[r2SCAN on HSE06 geometries] monoclinic ZrO2 (P21/c), Nb_Zr-Y_Zr pair, charge -1, spin 1/2, about C1 symmetry, nucleus: O with 3 Zr at 2.16 to 2.27 Å and 1 Nb at 2.17 Å, 2.17 Å from the atom with the most spin (remark: in a test radical the isotropic part was over 25% off the all-electron value): ¹⁷O isotropic hyperfine coupling constant = -1.16 MHz, ¹⁷O anisotropic HFCC A_aniso (A∥ = A_iso + 2A_aniso) = -2.91 MHz
[HSE06] monoclinic HfO2 (P21/c), C on O's site next to Ca on Hf's site, charge 0, spin 1, on the O site with 3 Hf at a mean 2.08 Å, about C1 symmetry, nucleus: O with 3 Hf at 2.13 to 2.19 Å and 1 Ca at 2.36 Å, 2.79 Å from the atom with the most spin: ¹⁷O isotropic hyperfine coupling constant = -6.82 MHz, ¹⁷O anisotropic HFCC A_aniso (A∥ = A_iso + 2A_aniso) = -2.02 MHz, quadrupolar coupling constant χ of oxygen-17 = 1.40 MHz, electric field gradient asymmetry parameter = 0.62, spin-up minus spin-down electron count in the atom's Voronoi cell = 0.033 electrons, l = 0 projected spin population in the atom's PAW sphere = 0.002 electrons
[PBEsol on HSE06 geometries] ordered Hf0.5Zr0.5O2 (Pc), Ga_Hf-W_Hf pair, polar orthorhombic phase, Hf and Zr in alternate (001) planes, charge -1, spin 1, about C1 symmetry, nucleus: O with 1 W at 2.05 Å, 1 Hf at 2.11 Å and 1 Zr at 2.15 Å, 2.05 Å from the atom with the most spin: ¹⁷O isotropic hyperfine coupling constant = 3.13 MHz, ¹⁷O anisotropic HFCC A_aniso (A∥ = A_iso + 2A_aniso) = 2.08 MHz, quadrupolar coupling constant χ of oxygen-17 = 2.37 MHz, spin-up minus spin-down electron count in the atom's Voronoi cell = 0.083 electrons
[r2SCAN on HSE06 geometries] alpha-Al2O3 (R-3c), Cl on O's site next to N on O's site, charge +1, spin 1/2, about C1 symmetry, nucleus: O with 4 Al at 1.86 to 1.98 Å, 2.71 Å from the atom with the most spin (remark: in a test radical the isotropic part was over 25% off the all-electron value): ¹⁷O isotropic hyperfine coupling constant = -3.79 MHz, ¹⁷O anisotropic HFCC A_aniso (A∥ = A_iso + 2A_aniso) = -3.25 MHz
[PBEsol on HSE06 geometries] MgO, N_O-H_i pair, charge +1, spin 1/2, about Cs symmetry, nucleus: O with 6 Mg at 2.05 to 2.12 Å, 3.0 Å from the atom with the most spin, mean of 2 alike: ¹⁷O isotropic hyperfine coupling constant = -0.11 MHz, ¹⁷O anisotropic HFCC A_aniso (A∥ = A_iso + 2A_aniso) = -3.25 MHz, quadrupolar coupling constant χ of oxygen-17 = -0.31 MHz, spin-up minus spin-down electron count in the atom's Voronoi cell = 0.019 electrons